First-principles data

- the reaction CoCl* → Co* + Cl* on Si-terminated CoSi2(111) precovered with 2.7 Co per nm², 1.12 nm² cell: rev-vdW-DF2 (remark: the program warned about an electronic state) transition-state Co–Cl bond length for the bond being broken 3.35 Å, TS imaginary mode frequency with a frozen slab (absolute value) 38 cm-1, net Bader charge on the adsorbate in the activated complex -0.71 e, zero-point energy contribution to the forward activation barrier 0.00 eV